Simulation summary

formula & symmetry & case & theory & result \\
\hline
Ti$_3$Ni$_5$ & P4/mmm, No. 123 & (1 1 0) slab, 10.8 Å thick layer & PBEsol & density of states N(E) averaged over approximately E$_F$ ± 0.2 eV 0.762 states/eV per atom \\
Mg$_2$YGe$_2$ & I4/mmm, No. 139 & La$_{Y}$, substituted fraction x = 1/5 & PET-OMat-S (machine-learned potential) & substitution energy -0.50 eV \\
zinc metavanadate & Amm2, No. 38 & (1 1 0) slab, 3.7 Å thick layer & PBEsol & surface energy σ 0.31 J/m² \\
ThCr2Si2-type LaCo$_2$Si$_2$ & I4/mmm, No. 139 & - & rMS-RPBEl & density of states N(E) averaged over approximately E$_F$ ± 0.4 eV 0.669 states/eV per atom \\
ordered Zr$_{0.4}$Ti$_{0.6}$C & R-3m, No. 166 & O$_{i}^{×}$, calculated in a cell of 40 atoms & HSE06 & density of states N(E) averaged over approximately E$_F$ ± 0.4 eV 0.112 states/eV per atom \\
Sc$_3$Ni$_8$In & P3m1, No. 156 & Va$_{Ni}^{×}$ (site 1 of 4), calculated in a cell of 36 atoms & r²SCAN & density of states N(E) averaged over approximately E$_F$ ± 0.4 eV 0.780 states/eV per atom \\
silicon ditelluride & - & Va$_{Si}^{×}$ in a sheet, calculated in a cell of 24 atoms & HSE12 & computed widest gap in the density of states around E$_F$ 2.178 eV; computed E$_{LUMO}$ − E$_{HOMO}$ 2.178 eV \\
MnAl$_2$ & Fddd, No. 70 & - & PBEsol & length of lattice vector a 4.681 Å; b 7.855 Å; unit cell dimension c 8.557 Å; density 4.598 g/cc; average nearest-neighbor distance 2.512 Å; closest atom–atom distance 2.512 Å \\
CoNi3Al3 & Imm2 & (100) surface, 5.3 Å film & HSE06 & density of states N(E) averaged over approximately E$_F$ ± 0.2 eV 0.272 states/eV per atom; spin polarisation in the vicinity of the Fermi level 4.38 %; highest spin moment of any atom 1.982 μB \\
ScTeSe$_4$ & C2/m, No. 12 & 2D form, 2L & r²SCAN+rVV10 & density of states N(E) averaged over approximately E$_F$ ± 0.2 eV 0.503 states/eV per atom \\
BeTl$_2$SiTe$_4$ & - & (100)-oriented slab, ca. 8 Å thick, in the ordered crystal's own setting & r²SCAN & electron affinity χ 4.70 eV \\
LaIr3Ni2 & P6/mmm & Co substituting for Ni, 1 in 12 & PET-OMat-S (machine-learned potential) & substitution energy 0.46 eV \\